r2SCAN+rVV10 run on orthorhombic K2AgAlAs2 in Ibam finished: band centre from the valence band top (filled shells, As 4s) = -10.27 eV, electrons per atom (filled shells, As 4p) = 4.3, band centre from the valence band top (filled shells, As 4p) = -2.21 eV
r2SCAN+U run on monoclinic Hg3NpSe2Cl6 in C2/m finished: band centre from the valence band top (filled shells, Se 4p) = -2.03 eV, electrons per atom (filled shells, Cl 3p) = 5.4, band centre from the valence band top (filled shells, Cl 3p) = -1.91 eV
r2SCAN+rVV10 run on Rb2Tl2CdBr6 in C2/m finished: band centre from the valence band top (filled shells, Cd 4d) = -7.40 eV, electrons per atom (filled shells, Br 4p) = 5.6, band centre from the valence band top (filled shells, Br 4p) = -1.52 eV
r2SCAN+rVV10 run on rhombohedral RbInI4 in R3c finished: band centre from the valence band top (filled shells, I 5p) = -1.12 eV
r2SCAN+rVV10 run on monoclinic Cs2PbPoSe in P21/m finished: band centre from the valence band top (filled shells, Po 6p) = -1.06 eV, electrons per atom (filled shells, Se 4p) = 5.0, band centre from the valence band top (filled shells, Se 4p) = -1.22 eV
r²SCAN run on CeCu2P2 in P-3m1 finished: band centre from the valence band top (filled shells, P 3p) = -3.14 eV
r2SCAN+rVV10 run on monoclinic KThCl5 in C2/c finished: band centre from the valence band top (filled shells, Cl 3p) = -1.12 eV
r²SCAN run on monoclinic Li2AgPaS4 in P2/m finished: band centre from the valence band top (filled shells, S 3p) = -3.00 eV